DFT results

bare NiSi(010), in the setting Pnma, whose b is the shortest axis, O atom (bonded to H and Si, and to Si of the surface) of intact adsorbed SiMe3(OH), coverage 0.89 per nm²
functional: r2SCAN+rVV10
remark: the thin slab distorts; the surface is metastable, as it has a lower form
bond distance R(O–H): 1.00 Å
bond distance R(O–Si): 1.74 Å
O–Si(surf) bond length: 1.81 Å
height h above the top non-H atom of the adsorbate-free slab: 1.6 Å

Si(100)-(2×1) with two F atoms per dimer, one at each end, O atom (in C5H2F6O2; bonded to H and C; donating an H bond to O) of reacted hexafluoroacetylacetone (enol) (inserted into a surface Si-Si bond), surface coverage 0.85 nm⁻²
functional: r2SCAN+rVV10
remark: other products may be lower
bond distance R(O–H): 0.97 Å
bond distance R(O–C): 1.33 Å
H-bond distance between its own H and the accepting O atom: 2.00 Å
height h above the top non-H atom of the adsorbate-free slab: 2.0 Å

hydroxylated monoclinic ZrO2 (-111) facet with 4.5 μ-OH groups per nm², surface O atom (bonded to H and Zr, and to W of the adsorbate; 0.5 Å above the adsorbate-free surface's top heavy atom) beside intact adsorbed WF6, surface coverage 0.75 nm⁻²
functional: r2SCAN+rVV10
remark: a bond of the surface opens
bond distance R(O–H): 0.97 Å
bond distance R(O–Zr): 2.27 Å
surface–adsorbate O–W bond length: 2.03 Å

hydroxylated α-cristobalite SiO2(101) (single silanols, 4.9 OH/nm²), surface O atom (bonded to H and Si, and to Sr of the adsorbate; 0.1 Å above the adsorbate-free surface's top heavy atom; one of 2 alike) beside reacted Sr(C5Me5)2 (split into C10H15Sr (on O) and C10H16 (with H from the slab, with no bond to the surface)), surface coverage 0.61 nm⁻²
functional: r2SCAN+rVV10
remark: other products may be lower
bond distance R(O–H): 0.96 Å
bond distance R(O–Si): 1.64 Å
surface–adsorbate O–Sr bond length: 2.60 Å

bare Si0.5Ge0.5(100), with buckled dimers (p(2×2)), O atom (bonded to H and C, and to Si of the surface) of intact adsorbed iPrOH, coverage 0.82 per nm²
functional: r2SCAN+rVV10
remark: one random arrangement of the alloy
bond distance R(O–H): 0.98 Å
bond distance R(O–C): 1.51 Å
O–Si(surf) bond length: 1.89 Å
height h above the top non-H atom of the adsorbate-free slab: 1.1 Å

(111) facet of In2O3 in the bixbyite structure, hydroxylated to 3.4 bridging OH per nm², O atom (in HOZn; bonded to H and Zn; accepting an H bond from O) of the adsorbed product of the step O-ZnEt* + H2O → O-Zn(OH)* + C2H6 (earlier: ZnEt2 binds at O-H and loses Et as C2H6), surface coverage 0.56 nm⁻²
functional: r2SCAN+rVV10
remark: the product may have lower forms
bond distance R(O–H): 0.96 Å
bond distance R(O–Zn): 1.82 Å
d(H···A) of the H-bond accepted from O: 1.90 Å
height h above the top non-H atom of the adsorbate-free slab: 2.1 Å

F/a-HfO2 at 6.7 F atoms nm⁻², surface O atom (bonded to H and 3 Hf; 3.3 Å below the adsorbate-free surface's top heavy atom) beside reacted HCl (split into Cl (on Hf) and H (on O)), surface coverage 0.84 nm⁻²
functional: r2SCAN+rVV10
remark: one small patch, and a learned potential made the glass; the surface is metastable, as it has a lower form; other products may be lower
bond distance R(O–H): 0.97 Å
min. O-Hf bond distance: 2.21 Å
maximum bond distance r_max(O–Hf): 2.42 Å

Ge(100)-(2×1) with every dimer capped by one OH and one H, the OH groups aligned on one side of the row, surface O atom (bonded to H and Ge, and to In of the adsorbate; 0.1 Å below the adsorbate-free surface's top heavy atom) beside the adsorbed product of the step O-H* + InMe3 → O-InMe2* + CH4, surface coverage 0.78 nm⁻²
functional: r2SCAN+rVV10
remark: the product may have lower forms
bond distance R(O–H): 0.96 Å
bond distance R(O–Ge): 1.86 Å
surface–adsorbate O–In bond length: 2.37 Å